With LDA, we obtain for HfMg<sub>2</sub>Ta (space group P4/mmm, no. 123) a computed band-gap energy of 0.00 eV. With r2SCAN+rVV10, we obtain for ScBiO4 (space group P2/c) a computed band-gap energy of 1.55 eV. Experimentally, unstrained Si (BC8, Ia-3) has a band gap of 0.03 eV (direct). Calculations on silicon-III (+2.4% uniaxial strain along [111]) with HSEsol yield a computed band-gap energy of 0.00 eV. With TPSSh, we obtain for AgI<sub>4</sub>Li<sub>2</sub>Na (space group I-42m, no. 121) (-1.5% uniaxial strain along [110]) a computed band-gap energy of 4.11 eV.